First-principles data

Calculations on C₁₃H₂₄OS₂ (space group P2₁) with r2SCAN+rVV10 yield an avg. Bader charge (C) of -0.02 e, an avg. Bader charge (H) of 0.02 e, an avg. Bader charge (O) of -1.33 e and an avg. Bader charge (S) of 0.60 e. Calculations on Ta₃WMo intermetallic (space group C2/m) with r2SCAN yield an avg. Bader charge (Ta) of 0.46 e, an avg. Bader charge (W) of -0.82 e and an avg. Bader charge (Mo) of -0.56 e. With r2SCAN+U, we obtain for potassium sodium manganese oxide (K₂NaMnO₄) (space group Fddd) an avg. Bader charge (K) of 0.85 e, an avg. Bader charge (Na) of 0.88 e, an avg. Bader charge (Mn) of 1.92 e and an avg. Bader charge (O) of -1.13 e. With r2SCAN, we obtain for Sc₄GaSe₂S (space group P2/m) an avg. Bader charge (Sc) of 1.59 e, an avg. Bader charge (Ga) of -1.88 e, an avg. Bader charge (Se) of -1.46 e and an avg. Bader charge (S) of -1.58 e. With r2SCAN, we obtain for LiSb₃O₈ (space group P2₁/c) an avg. Bader charge (Li) of 0.91 e, an avg. Bader charge (Sb) of 3.11 e and an avg. Bader charge (O) of -1.28 e. With r2SCAN, we obtain for BaPbGeO₄ (space group P2₁2₁2₁) an avg. Bader charge (Ba) of 1.63 e, an avg. Bader charge (Pb) of 1.33 e, an avg. Bader charge (Ge) of 2.40 e and an avg. Bader charge (O) of -1.34 e. Calculations on copper niobium oxide (Cu₃NbO₄) (space group I4̄2m) with r2SCAN yield an avg. Bader charge (Cu) of 0.77 e, an avg. Bader charge (Nb) of 2.53 e and an avg. Bader charge (O) of -1.21 e. Calculations on calcium lanthanum scandium sulfide (Ca₂LaScS₄) (space group P2/m) with r2SCAN yield an avg. Bader charge (Ca) of 1.45 e, an avg. Bader charge (La) of 1.65 e, an avg. Bader charge (Sc) of 1.68 e and an avg. Bader charge (S) of -1.56 e.